Simulation summary

## bare m-HfO₂(001) surface, surface Hf atom (bonded to 4 O, and to C of the adsorbate; 0.8 Å below the adsorbate-free surface's top heavy atom) beside reacted AlMe3 (split into C2H6Al (on Hf and O) and CH3 (on Hf)), coverage 0.95 per nm²
r2SCAN ΔSCF on r2SCAN+rVV10 geometries results
remark: its lab check passed, but had no case like this; the surface is metastable, as it has a lower form; other products may be lower; less sure for a transition metal in a compound
binding energy offset of the hafnium 4f7/2 photoemission peak from the substrate's own peak: -0.36 eV
initial-state Hf 4f7/2 chemical shift referenced to the substrate signal: -0.56 eV
final-state term of ΔEB(Hf 4f7/2) relative to the substrate peak: 0.20 eV